Crystal	Symmetry	System	Functional	Remark	Result	experiment
Pt₄Pd₆LiAu	#139	-	DFT (PBEsol)	without LO-TO splitting	highest zone-center phonon frequency 344 cm-1	-
MgZnO2	P3m1	+3% uniaxial strain along [0001]	r2SCAN meta-GGA	-	mean transverse strain -0.893 %	-
RbCdBiI₆	#149	at 1.5 GPa	r2SCAN meta-GGA	-	change in volume -10.51 %	-
Ga₃Al₂AsSb₄	#44	+0.75% uniaxial strain along [010]	r²SCAN-L	-	energy relative to the unstrained cell 0.792 meV/atom; uniaxial stress, positive in tension 0.642 GPa	-
Y₂ScAlS₆	#146	-	r²SCAN+D3(BJ)	-	hole mass (harmonic mean over directions) 0.548 m_e	-
CdSnBr₆	#148	-	r²SCAN+rVV10	-	hole mass (harmonic mean over directions) 0.804 m_e	-
1T-HfSe2	P-3m1	-	HSE06+D3	-	calculated band gap 1.15 eV	band gap 1.13 eV
Nb₂SnS₃Se₃	#156	-	rVV10	-	elastic constant C33 46.80 GPa; elastic constant C44 13.30 GPa; Poisson's ratio (Hill average) 0.249	-